crystal & functional & remark & workfunction [eV] \\
\hline
Ta(2 ML)/W(110) (pseudomorphic) & RPBE & the added element's arrangement is assumed & 4.82 \\